Computed values

1. a Ga dangling bond (backed by three As) near the interface of HfO2 on GaAs(110), 1.0 Å into the GaAs from interface 1, the upper (110) face of GaAs against HfO2, total charge +1, reaction: Ga-H → bare Ga + H in a nearby bond: DFT-r2SCAN (remark: one path at one site in one model; the bonds that change differ from those named; not checked against measurements) transition-state total energy relative to the neutral passivated site plus a hole at the GaAs valence-band edge 1.45 eV, final-state energy relative to the neutral passivated site and a hole at the GaAs valence-band maximum 1.20 eV